Compound & System & Functional & Remark & Result \\
\hline
amorphous InGaZnO4 (cooled at 3 K/ps) & O atom (neighbours Ga at 1.92 Å (which has 5 O), Zn at 1.97 Å (3 O), In at 2.30 Å (5 O), In at 2.37 Å (6 O); 3.67 Å from the defect) at an O vacancy (charge +2; the missing O was bonded to 1 In, 1 Ga and 1 Zn; nearest metals Zn at 2.3 Å, Zn at 2.8 Å, Ga at 3.0 Å, Ga at 3.0 Å and In at 3.2 Å) & r2SCAN ΔSCF & not checked against measurements; a learned potential made the glass; without the cell's charged background, about 0.2 eV higher per unit of positive charge & O 1s XPS binding energy shift vs. the mean over O atoms in the defect-free film 0.53 eV \\
amorphous SiO2 with 4.1 OH per nm² & O atom (in C8H11O2Si; bonded to C and Si; accepting an H bond from O) of the adsorbed product of the step O-H* + SiPh(OMe)3 → O-SiPh(OMe)2* + MeOH, coverage 0.69 per nm² & r2SCAN ΔSCF on r2SCAN+rVV10 geometries & not checked against measurements; one small patch, and a learned potential made the glass; the surface is metastable, as it has a lower form; the product may have lower forms & core-level O 1s binding-energy shift (relative to O bonded to C and Si in gaseous SiPh(OMe)3) 0.58 eV; initial-state part of the O 1s shift (relative to O bonded to C and Si in gaseous SiPh(OMe)3) 1.29 eV; final-state (screening) part of the O 1s shift (relative to O bonded to C and Si in gaseous SiPh(OMe)3) -0.71 eV \\